Computed values

* KMgPCl6 (P312): DFT-r2SCAN lowest optical phonon at the zone centre (negative if imaginary) 38.73 cm⁻¹, mean electronic relative permittivity 3.102, long-wavelength refractive index (mean over directions) 1.761, birefringence (extraordinary less ordinary index) -0.166
* Cu2Te2Se (R-3m): DFT-r2SCAN lowest optical phonon at the zone centre (negative if imaginary) -43.30 cm⁻¹
* HfTiSb (I4/mmm), at the lattice parameters of TiTaSb: DFT-r2SCAN lowest optical phonon at the zone centre (negative if imaginary) 92.00 cm⁻¹
* Zn2HgMgTe4 (P3m1): PET-OMat-S (machine-learned potential) lowest optical phonon at the zone centre (negative if imaginary) 24.09 cm⁻¹